{"formula": "Tl(PF6)Ar2", "sg": "P-3m1", "xc": "HSE06 hybrid DFT", "calculated direct band gap [eV]": 7.65}